{"compound": "triclinic SnZn4GeSi2N8", "space_group": "No. 1", "method": "r2SCAN0", "remark": "doubtful: it includes the strain energy of another functional's geometry", "energy of mixing from Zn2GeSiN4 and Zn2SnSiN4 in the Pc structure [meV/atom]": 0.730}